Within PBE0-D3(BJ)/SMD//B3LYP-D4, Si–O bond cleavage in SiF$_3$-OSiH$_3$ (a cluster model of SiO$_2$) by HF$_2$⁻ in aqueous solution (3 further explicit waters, etchant at 1 mol/L, a second alternative to the lowest path found, associative path) (remark: this method missed its lab check; rough, as a constrained structure stands in for a saddle) is found to have a free energy of activation ΔG$_{act}$ (25 °C, max. rise from reactants or any prior minimum) of 33.3 kJ mol⁻¹.
the reaction SiH2Br2* → SiHBr2* + H* on Si-terminated Mo5Si3(110) was studied in rev-vdW-DF2 (remark: this method missed its lab check; it probably has a faster way to split; no saddle was found on the path), where its E$_{max}$(proposed path) − E(adsorbed reactant) equals 0.00 eV and its peak energy of the proposed reaction pathway with respect to the gaseous reactant equals -1.47 eV.
The reaction Y(NMe2)* + 2 F* → Y vacancy + YF2(NMe2)(g) at a top Y atom (originally bonded to 3 O and 3 F) on F-covered bixbyite Y$_2$O$_3$(111) with 3.1 F atoms per nm² (1.94 nm² cell) was studied in rev-vdW-DF2//r2SCAN+rVV10 (remark: not checked against measurements), where its etch product desorption energy equals 7.19 eV.
Within DFT (r2SCAN), an O atom (bonded to 1 Ga and 3 Zn; 3.95 Å from the defect) at interstitial H (charge +1; as a hydroxyl; nearest metals Zn at 2.2 Å, Ga at 2.5 Å, Zn at 2.5 Å, Zn at 2.9 Å and Ga at 3.0 Å) in amorphous gallium zinc oxide with an atomic Ga:Zn ratio of 1:2 (remark: such values missed their lab check; a learned potential made the glass) is found to have a ¹⁷O C_Q of -3.59 MHz and an EFG tensor asymmetry of 0.23.
an α-In2Se3-type monolayer of Al2SeTe2 (Se-Al-Te-Al-Te from the bottom) (the polar form is the one with its fourfold metal below, in a form with sixfold metals and the middle anion off-centre, on its own relaxed lattice) was studied in DFT (LDA) (remark: not checked against measurements; rough, as the gap is nearly or fully closed; the gap closes away from the polar form, so it's sensitive to the k-mesh), where its relative energy with respect to the polar structure equals -26.75 meV per 5-atom cell.
Within DFT (r2SCAN), an O atom (bonded to 1 In and 2 Ga; 3.38 Å from the defect) at an O vacancy (charge +2; the missing O was bonded to 1 In and 2 Ga; nearest metals Ga at 1.8 Å, In at 2.1 Å, Ga at 2.6 Å, Ga at 3.2 Å and In at 3.3 Å) in amorphous In-Ga oxide (In:Ga = 1:2) (remark: such values missed their lab check; a learned potential made the glass; includes a lasting rearrangement of the glass) is found to have a ¹⁷O C_Q of 5.34 MHz and an EFG tensor asymmetry of 0.20.
Within r2SCAN+rVV10, an orthorhombic (Pca2_1) HfO$_2$(001) ferroelectric capacitor with Ti-terminated TiN(111) electrodes at zero bias (8 cation planes thick, rock-salt TiN strained to fit the film, abrupt single-domain model, polarization counted from cubic fluorite, with 1/2 O removed and 1/2 F added for each outermost cation at its top interface, polarized away from the top interface, planes counted from the interface that the polarization points away from) (remark: not checked against measurements) is found to have a DOS(E$_F$) of cation plane 1 of 0.14 per eV per cation, a DOS(E$_F$) of cation plane 2 of 0.012 per eV per cation, a DOS(E$_F$) of cation plane 3 of 0.00054 per eV per cation, a DOS(E$_F$) of cation plane 4 of 5.7e-05 per eV per cation, a DOS(E$_F$) of cation plane 5 of 0.00011 per eV per cation and a DOS(E$_F$) of cation plane 6 of 0.0014 per eV per cation.
A Si atom (bonded to 4 O at 1.60 to 1.61 Å; 1.3 Å into the amorphous SiO2 from the interface) in a stack of SiO2 on diamond(111) was studied in HSE06 ΔSCF (remark: atoms' shifts narrowly missed their lab check; one small model of the interface; the frozen core made Si's shifts 12% too large in test molecules), where its Si 2p chemical shift from the average binding energy in the bulk-like region of the amorphous SiO$_2$ equals -1.64 eV.
V$_\text{O}$-N$_\text{O}$ in m-HfO$_2$ (on the O site with 4 Hf neighbours at a mean 2.20 Å and the O site with 3 Hf neighbours at a mean 2.08 Å, net spin 1 μB at charge +2 and 0 μB at charge +1, in a metastable form at charge +2) was studied in DD-r2SCAN (remark: one charge is never the lowest (negative U); the host also self-traps holes; from an extrapolated curve; such barriers missed their lab check, and real ones can be far lower), where its classical barrier to hole trapping by the defect in charge state +1, from configuration-coordinate curves equals 0.00 eV.
Ta on Al's site in wurtzite AlN (space group P63mc) (charge +1, spin 1/2, about Cs symmetry, nucleus: Al with 4 N at 1.87 to 1.91 Å, 3.03 Å from the atom with the most spin) was studied in DD-PBE0 on HSE06 geometries (remark: the sign means little, as η is near 1), where its ²⁷Al quadrupolar coupling constant equals 4.67 MHz.
A Br atom (in Br3Ti; bonded to Ti) of reacted TiBr4 (split into Br3Ti (on O and Ru) and Br (on Ru)) on O-precovered Ru(0001) (0.25 ML, hcp sites, 2×2) (coverage 0.99 per nm²) was studied in RPBE ΔSCF on r2SCAN+rVV10 geometries (remark: not checked against measurements; other products may be lower), where its Br 3d5/2 BE shift (after adding the work function of the surface without adsorbates, reference: Br attached to Ti in TiBr$_4$ vapor) equals -2.61 eV.
Within RPBE on r2SCAN+rVV10 geometries, one Pb atom on free-standing monolayer 1T-HfSe2 with two Se vacancies, one in each face and as close as they can be (remark: the same calculation in r2SCAN+rVV10 missed its lab check; the empty opening is metastable) is found to have an E$_b$ at the lowest-energy site, relative to the free atom (positive = bound) of 2.21 eV and an energy change from an adatom on the pristine sheet to the most stable site of -0.67 eV.
Within DD-PBE0 on HSE06 geometries, Al on Ti's site next to Y on Ti's site in anatase TiO2 (space group I41/amd) (charge -1, spin 1/2, about Cs symmetry, nucleus: Y with 6 O at 2.12 to 2.34 Å, part of the defect, 2.34 Å from the atom with the most spin) (remark: this charge is never the stable one) is found to have a net spin within the atom's Voronoi cell of -0.001 electrons.
Within ωB97M-V/SMD//B3LYP-D4, the second intermediate in the aqueous cleavage of the Si-N bond of Si(NHSiH3)(NH2)2-NHSiH3 (a cluster model of silicon nitride) by HF with H3PO4 (3 further explicit waters, etchant at 1 mol/L, its parts already together, associative path; at this point: adduct) is found to have a Wiberg bond order between the central Si and the leaving N of 0.64, an intrinsic atomic orbital partial charge on the central silicon atom of 1.75 e and a partial charge on the leaving nitrogen from intrinsic atomic orbital analysis of -1.16 e.
the loss of one H atom from adsorbed CH$_3$OH to the Ir(211) surface, leaving CH$_2$OH* and H*, at a CO precoverage of 9.1 per nm² (1.09 nm² cell) was studied in RPBE//rev-vdW-DF2, where its E$_a$,app (from the gas-phase reactant) equals 1.69 eV and its difference in gas-referenced transition-state energy between the covered and clean surfaces (covered − clean) equals 1.39 eV.
Within hybrid DFT (HSE06), V$_\text{In}$-Sn$_\text{In}$ in zinc-blende InP (in its lowest form at each charge) is found to have a lowest eigenvalue of the elastic dipole tensor in charge state -1, with the Fermi level at the VBM (positive for lattice expansion) of -9.0 eV, a middle eigenvalue of the elastic dipole tensor, charge state -1, E$_F$ at the valence band maximum (positive for lattice expansion) of -6.0 eV and a largest principal value of the elastic dipole tensor in charge state -1 with the Fermi level at the VBM (positive for lattice expansion) of -5.2 eV.